Q: What does r2SCAN give for tetragonal NbKN2 (No. 92)?
A: The net magnetization is 0.00 μB per atom.

Task: estimate the r2SCAN result for monoclinic Mg2Ca2SeS3 (No. 13).
Answer: net magnetization 0.00 μB per atom

Task: estimate the LDA result for rhombohedral Zr2Sc7NaN10 (No. 160).
Answer: net magnetization 0.00 μB per atom

Task: estimate the r2SCAN+rVV10 result for tetragonal AlBe6Cd8LiTe16 (No. 81).
Answer: net magnetization 0.00 μB per atom

Q: What does r2SCAN+rVV10 give for rhombohedral Ti15S28 (No. 155)?
A: The net magnetization is 0.00 μB per atom.

Q: What does r2SCAN give for triclinic V8Ag7O24 (No. 1) (remark: the magnetic order is undecided)?
A: The net magnetization is 0.03 μB per atom.

Q: What does r2SCAN+rVV10 give for AgPa3O8 (P-3m1)?
A: The net magnetization is 0.00 μB per atom.

Q: What does r2SCAN give for MnIn2 (P4/mmm)?
A: The net magnetization is 0.00 μB per atom.